According to r²SCAN+rVV10, a polar o-phase (Pca21) HfO2 (100) film with 6 layers of metal ions and vacuum on both sides (polar axis [001], bare (1×2) slab, 1 Be on Hf sites and 1 oxygen vacancy per 51 Å², dopants in the topmost cation layer) (remark: not checked against measurements; the doped film is only metastable) has a mean change on doping in the bond vectors of cation layer 1 (counted from the face near the dopants) of 0.60 Å, a mean change on doping in the bond vectors of cation layer 2 (counted from the face near the dopants) of 0.17 Å, a mean change on doping in the bond vectors of cation layer 3 (counted from the face near the dopants) of 0.03 Å, a mean change on doping in the bond vectors of cation layer 4 (counted from the face near the dopants) of 0.01 Å, a mean change on doping in the bond vectors of cation layer 5 (counted from the face near the dopants) of 0.01 Å and a mean change on doping in the bond vectors of cation layer 6 (counted from the face near the dopants) of 0.00 Å.
At the r²SCAN+rVV10 level, a free-standing (-111) slab of monoclinic (P21/c) HfO2 with 6 cation layers (2 H2O adsorbed per face, 2 Gd for Hf and 1 O vacancy per 44 Å² cell, dopants in the outermost cation layer) (remark: not checked against measurements) shows a mean change on doping in the bond vectors of cation layer 1 (counted from the face near the dopants) of 0.39 Å, a mean change on doping in the bond vectors of cation layer 2 (counted from the face near the dopants) of 0.07 Å, a mean change on doping in the bond vectors of cation layer 3 (counted from the face near the dopants) of 0.02 Å, a mean change on doping in the bond vectors of cation layer 4 (counted from the face near the dopants) of 0.01 Å, a mean change on doping in the bond vectors of cation layer 5 (counted from the face near the dopants) of 0.00 Å and a mean change on doping in the bond vectors of cation layer 6 (counted from the face near the dopants) of 0.00 Å.
According to r²SCAN+rVV10, a free-standing (111) film of 6 cation layers cut from polar orthorhombic (Pca21) ZrO2 (polar axis c, with 1 × (OH⁻ added on the positive face and H⁺ added on the negative face), doped with 2 Y for Zr and 1 O vacancy per 46 Å² cell, dopants in the outermost cation layer at the polarization's positive face) (remark: not checked against measurements; includes a lasting rearrangement of the host) has a mean change on doping in the bond vectors of cation layer 1 (counted from the polarization's positive face) of 0.51 Å, a mean change on doping in the bond vectors of cation layer 2 (counted from the polarization's positive face) of 0.12 Å, a mean change on doping in the bond vectors of cation layer 3 (counted from the polarization's positive face) of 0.03 Å, a mean change on doping in the bond vectors of cation layer 4 (counted from the polarization's positive face) of 0.01 Å, a mean change on doping in the bond vectors of cation layer 5 (counted from the polarization's positive face) of 0.00 Å and a mean change on doping in the bond vectors of cation layer 6 (counted from the polarization's positive face) of 0.00 Å.
According to r²SCAN+rVV10, an unsupported w-ZnO(0001) film (P6_3mc, 7 cation layers) (2×2 surface cell, positive face with 2 OH⁻ added, negative face with 2 H⁺ added, 1 Mg replacing Zn per 36 Å² cell, located in the negative face's outermost cation layer) (remark: not checked against measurements) has a mean change on doping in the bond vectors of cation layer 1 (counted from the polarization's positive face) of 0.00 Å, a mean change on doping in the bond vectors of cation layer 2 (counted from the polarization's positive face) of 0.00 Å, a mean change on doping in the bond vectors of cation layer 3 (counted from the polarization's positive face) of 0.00 Å, a mean change on doping in the bond vectors of cation layer 4 (counted from the polarization's positive face) of 0.00 Å, a mean change on doping in the bond vectors of cation layer 5 (counted from the polarization's positive face) of 0.01 Å and a mean change on doping in the bond vectors of cation layer 6 (counted from the polarization's positive face) of 0.02 Å.
At the r²SCAN+rVV10 level, a free-standing (001) slab of monoclinic (P21/c) HfO2 with 6 cation layers (bare 2×1 supercell of 53 Å² with 1 Zr substituting for Hf, dopants at mid-film) (remark: not checked against measurements) shows a mean change on doping in the bond vectors of cation layer 1 (counted from the surface, mean of both faces) of 0.00 Å, a mean change on doping in the bond vectors of cation layer 2 (counted from the surface, mean of both faces) of 0.01 Å and a mean change on doping in the bond vectors of cation layer 3 (counted from the surface, mean of both faces) of 0.01 Å.
According to r²SCAN+rVV10, a free-standing (-111) film of 6 cation layers cut from monoclinic (P21/c) HfO2 (with 2 H2O taken up on each face, doped with 1 Al for Hf and 1 interstitial H per 44 Å² cell, dopants in the second cation layer) (remark: not checked against measurements) has a mean change on doping in the bond vectors of cation layer 1 (counted from the face near the dopants) of 0.10 Å, a mean change on doping in the bond vectors of cation layer 2 (counted from the face near the dopants) of 0.22 Å, a mean change on doping in the bond vectors of cation layer 3 (counted from the face near the dopants) of 0.05 Å, a mean change on doping in the bond vectors of cation layer 4 (counted from the face near the dopants) of 0.01 Å, a mean change on doping in the bond vectors of cation layer 5 (counted from the face near the dopants) of 0.00 Å and a mean change on doping in the bond vectors of cation layer 6 (counted from the face near the dopants) of 0.00 Å.
At the r²SCAN+rVV10 level, a polar o-phase (Pca21) HfO2 (010) film with 6 layers of metal ions and vacuum on both sides (polar axis c, 2×1 cell, bare, doped with 2 N for O and 1 O vacancy per 53 Å² cell, dopants in the middle layers) (remark: not checked against measurements; the doped film is only metastable) shows a mean change on doping in the bond vectors of cation layer 1 (counted from the face with the higher vacuum level before doping) of 0.34 Å, a mean change on doping in the bond vectors of cation layer 2 (counted from the face with the higher vacuum level before doping) of 0.82 Å, a mean change on doping in the bond vectors of cation layer 3 (counted from the face with the higher vacuum level before doping) of 0.44 Å, a mean change on doping in the bond vectors of cation layer 4 (counted from the face with the higher vacuum level before doping) of 0.11 Å, a mean change on doping in the bond vectors of cation layer 5 (counted from the face with the higher vacuum level before doping) of 0.04 Å and a mean change on doping in the bond vectors of cation layer 6 (counted from the face with the higher vacuum level before doping) of 0.02 Å.
At the r²SCAN+rVV10 level, a free-standing (001) film of 6 cation layers cut from monoclinic (P21/c) ZrO2 (2×1 cell, bare, doped with 1 Sr for Zr and 1 O vacancy per 54 Å² cell, dopants in the outermost cation layer) (remark: not checked against measurements) shows a mean change on doping in the bond vectors of cation layer 1 (counted from the face near the dopants) of 0.69 Å, a mean change on doping in the bond vectors of cation layer 2 (counted from the face near the dopants) of 0.29 Å, a mean change on doping in the bond vectors of cation layer 3 (counted from the face near the dopants) of 0.12 Å, a mean change on doping in the bond vectors of cation layer 4 (counted from the face near the dopants) of 0.06 Å, a mean change on doping in the bond vectors of cation layer 5 (counted from the face near the dopants) of 0.04 Å and a mean change on doping in the bond vectors of cation layer 6 (counted from the face near the dopants) of 0.03 Å.
At the r²SCAN+rVV10 level, a polar o-phase (Pca21) Hf0.5Zr0.5O2 (001) film with 6 layers of metal ions and vacuum on both sides (polar axis c, Hf and Zr in alternate planes, 1×2 cell, with 2 × (OH⁻ added on the positive face and H⁺ added on the negative face), doped with 1 Ta for Hf and 1 N for O per 53 Å² cell, dopants in the outermost cation layer at the polarization's positive face) (remark: not checked against measurements; includes a lasting rearrangement of the host) shows a mean change on doping in the bond vectors of cation layer 1 (counted from the polarization's positive face) of 0.18 Å, a mean change on doping in the bond vectors of cation layer 2 (counted from the polarization's positive face) of 0.08 Å, a mean change on doping in the bond vectors of cation layer 3 (counted from the polarization's positive face) of 0.04 Å, a mean change on doping in the bond vectors of cation layer 4 (counted from the polarization's positive face) of 0.02 Å, a mean change on doping in the bond vectors of cation layer 5 (counted from the polarization's positive face) of 0.01 Å and a mean change on doping in the bond vectors of cation layer 6 (counted from the polarization's positive face) of 0.00 Å.